* orthorhombic Au2HfPd in No. 59, neutral Au vacancy, 32-atom supercell: r²SCAN+rVV10+SOC density of electronic states g(E) within roughly 0.4 eV on either side of the Fermi level 0.409 states/eV per atom